Simulation summary

hydrogen-terminated Si(001)-2×1 surface with SB steps in the non-rebonded configuration, reaction Si3H8(g) + H* → Si2H5* + SiH4(g) (exchange with a surface group; the molecule's Si atom gives one of its own H atoms to the leaving group, and takes the surface's) at a surface Si atom at a step's edge, 4.73 nm² simulation cell
functional: RPBE//r2SCAN+rVV10
remark: not checked against measurements
E_ads before reaction (negative = bound): 0.29 eV
energy of the separated products relative to the separated reactants: 0.32 eV
reaction energy ΔE, separated reactants → adsorbed products (before desorption): 0.51 eV
desorption energy of the gaseous product: -0.19 eV

(2×1) phase of H-capped Si(001), reaction GeCl2(g) + H* → GeHCl2* (insertion in a surface bond) at a surface Ge atom next to Ge, computational cell spanning 2.36 nm^2
functional: rev-vdW-DF2//r2SCAN+rVV10
remark: not checked against measurements
adsorption energy E_ads of the reactant (negative = exothermic): -0.61 eV
product energy relative to the isolated reactants: -0.88 eV

a-SiO2 with a free-OH surface coverage of 1.4 groups/nm², etch step (*O)3SiF + HF(g) → (*O)2SiF2 + *OH (HF breaking the Si-O back bond, with a neighbouring group of the surface as the proton's relay), fourfold-coordinated Si, initially 1.58 Å from F and 1.62/1.64/1.66 Å from its O neighbors, 1.62 Å bond dissociates, 1.45 nm² simulation cell
functional: rev-vdW-DF2//r2SCAN+rVV10
remark: not checked against measurements; one patch of a glass that a learned potential made; one site of one small amorphous model; the surface is metastable, as it has a lower form
adsorption energy E_ads before reaction (negative = exothermic): -0.39 eV
ΔE (separated reactants → product): -0.99 eV